Calculated properties

An O atom (neighbours Ga at 1.89 Å (which has 3 O), Ga at 1.92 Å (4 O), In at 2.24 Å (6 O); 2.03 Å from the defect) at an O vacancy holding one H (charge 0; as H on metal; the missing O was bonded to 3 Ga; nearest metals Ga at 1.6 Å, Ga at 1.9 Å, Ga at 2.3 Å, Ga at 3.4 Å and Ga at 3.6 Å) in amorphous InGaO_x (In/Ga = 1/5) was studied in HSE06 on r²SCAN geometries (remark: a learned potential made the glass; this form is never the stable one in HSE06), where its local s spin magnetization inside the PAW sphere equals 0.007 electrons and its on-site p spin magnetisation within the PAW radius equals 0.066 electrons.
Within HSE06 hybrid DFT, Mo on a lattice site in C (Fd3̄m) (spin magnetic moments of 2 and 1 μB in charge states 0 and -1, respectively) (remark: such values missed their lab check) is found to have a Franck–Condon energy EFC in final charge state 0, from the ground-state geometry of initial charge state -1 of 0.03 eV, a Huang–Rhys factor on the q = 0 potential energy surface, starting from the q = -1 structure of 0.33, a ħΩ (charge 0, 0/-1 configuration coordinate) of 83 meV, a Franck–Condon energy EFC in final charge state -1, from the ground-state geometry of initial charge state 0 of 0.03 eV, a Huang–Rhys factor on the q = -1 potential energy surface, starting from the q = 0 structure of 0.33 and a ħΩ (charge -1, 0/-1 configuration coordinate) of 83 meV.
BaMgSi (P4/nmm) (r2SCAN structure) was studied in LAK + Boltzmann transport with a constant mean free path (remark: not checked against measurements; its Fermi surface is small, so slight doping could change this greatly), where its transverse orbital magnetoresistance Δρ/ρ at Bλ = 100 T nm (averaged over three axes) equals 2.9 %, its transverse orbital magnetoresistance Δρ/ρ at Bλ = 1000 T nm (averaged over three axes) equals 97 %, its orbital LMR at B × MFP = 100 T nm (mean of three axes) equals 0.68 % and its orbital LMR at B × MFP = 1000 T nm (mean of three axes) equals 4.6 %.
An ordered monolayer of the phosphonic acid C18H39O3P (R-PO(OH)2 → RPO3H* + H*, R = octadecyl, H* on a surface anion) on bare wurtzite ZnO(10-10) was studied in optB88-vdW on rev-vdW-DF2 geometries (remark: not checked against measurements; a small difference, which magnifies errors; at one density or more, protons moved, so the layer isn't quite the equation's product), where its differential reaction energy per molecule from 2.39 to 2.98 molecules/nm² (negative = favorable) equals -5.2 eV.
Within rev-vdW-DF2, chain-C6 adsorbed on Si-terminated CoSi2(111) (chain-C6: a chain of bare carbon atoms) (remark: the surface itself rearranges) is found to have a q_Bader(ads) of -5.25 e, an adsorption-induced work function change at a coverage of one adsorbate per 1.12 nm² of -0.16 eV and an ω_max of the adsorbate (harmonic) of 1297 cm-1.
Within LAK on r²SCAN geometries, an O atom (bonded to 2 Ga and 1 Zn; 3.09 Å from the defect) at interstitial H (charge -1; as H on metal; nearest metals Ga at 1.5 Å, Zn at 2.5 Å, In at 2.6 Å, Zn at 2.9 Å and In at 3.3 Å) in amorphous InGaZnO4 (cooled at 270 K/ps) (remark: such values missed their lab check; a learned potential made the glass; usually not the lowest form at this charge) is found to have a C_Q (e²qQ/h) of ¹⁷O of 5.24 MHz.
Within r²SCAN+rVV10, an m-HfO₂ (111) slab in vacuum (P21/c, 5 cation layers) (F substituted for O at 2 F per O, 4 O replaced per 49 Å² on each face) (remark: not checked against measurements) is found to have an interlayer spacing between cation layers 1 and 2 (numbered from the surface, averaged over both faces) of 2.891 Å and an interlayer spacing between cation layers 2 and 3 (numbered from the surface, averaged over both faces) of 2.812 Å.
t-KNbO₃(001) (space group P4mm) between Rh-terminated RhAl(001) electrodes in short circuit (17-cation-layer film, NbO₂ termination, CsCl-structured RhAl strained to the film lattice, abrupt monodomain model) was studied in LDA on r²SCAN+rVV10 geometries (remark: the same calculation in HSE06 missed its lab check; the electrode is strained by up to 5.6%; sensitive to the k-mesh; carriers spilled into the film in r2SCAN+rVV10, so barriers and fields reflect a pinned band edge, not the interface), where its electron injection barrier at the electrode from which the polarization points away equals -0.14 eV, its Schottky barrier for electrons ΦBn (P toward the contact) equals -0.47 eV, its hole barrier Φh at the interface with negative bound polarization charge equals 1.66 eV and its Schottky barrier for holes ΦBp (P toward the contact) equals 1.99 eV.
gaseous IrO2F⁻ (anion of: fluorodioxoiridium) was studied in ωB97M-V//ωB97X-D3(BJ), where its spin multiplicity of the ground state equals 2.
Within RPBE//r²SCAN+rVV10, the reaction GaCH3(g) → GaCH3* (adsorption of a growth species) on hydrogen-covered GaP(001)-(2×2) surface (one H on each dimer, 1.18 nm² cell) (remark: not checked against measurements) is found to have an adsorption energy (negative if bound) of -0.19 eV.
a pair of neutral S and Ga atoms in vacuum (lowest-energy state found, with respect to the isolated atoms) was studied in scalar-relativistic MP2 (remark: not checked against measurements), where its interatomic potential at 0.2 Å equals 9372.4 eV, its interatomic potential at 0.25 Å equals 5840.6 eV, its interatomic potential at 0.3 Å equals 3775.9 eV, its interatomic potential at 0.35 Å equals 2540.5 eV, its interatomic potential at 0.4 Å equals 1782.8 eV and its interatomic potential at 0.45 Å equals 1300.1 eV.
Within RPBE//rev-vdW-DF2, the elementary step COH* + * → CO* + H* on tetragonal WSi₂(112) with Si termination is found to have an Ea from the adsorbed reactant of 0.72 eV.
TiCl4 adsorbed on a full inhibitor layer of aniline (bound by aniline → C6H6N* + ½ H2; 1.9 per nm²) on bare Ru(0001) (1.57 nm² cell, gas at 10 Pa) was studied in transition-state theory on optB88-vdW//r²SCAN+rVV10 (remark: not checked against measurements; with estimated vibrations), where its lg θeq for molecular adsorption at 250 °C, with no reactions considered equals 0.0.
boron-doped SiGe (F-43m) with a dopant concentration of 8.7×10²⁰ atoms/cm³ (3.7% of the germanium replaced) (periodically doped ordered alloy, neutral impurities, r2SCAN cell parameters from before doping, excluding SOC) was studied in TASK on r²SCAN geometries (remark: the same calculation in HSE06 missed its lab check), where its conductivity effective mass of the undoped host with the same number of holes in the rigid-band model equals 0.301 m₀ and its bare plasma energy for the same number of holes in the rigid bands of the undoped host equals 1.99 eV.
Within ωB97X-D3(BJ), gaseous PdCp(NH2)⁻ (doublet, rearranged, anion of: amido(cyclopentadienyl)palladium) is found to have a zero-point energy of 2.874 eV.
The reaction [C2H3O2]* + Ru(tmm)(CO)3 → [C2H3O2]Ru(tmm)(CO)2* + CO (Ru(tmm)(CO)3 = tricarbonyl(trimethylenemethane)ruthenium) at a full inhibitor layer of acetic acid (bound by AcOH + OH* → C2H3O2* + H2O; 5.6 per nm²) on OH-covered Cu₂O(100) (5.6 bridging OH per nm²), a model for native Cu oxide (cell footprint 1.43 nm², gas pressure set to 10 Pa) was studied in transition-state theory on rev-vdW-DF2//r²SCAN+rVV10 (remark: not checked against measurements; an unconfirmed saddle; the separated products may be too high; with estimated vibrations), where its log10 of the site-normalised net rate (s⁻¹) at 150 °C, parallel reactions not considered equals -20.8, its log10 of the site-normalised net rate (s⁻¹) at 250 °C, parallel reactions not considered equals -17.1 and its log10 of the site-normalised net rate (s⁻¹) at 350 °C, parallel reactions not considered equals -14.5.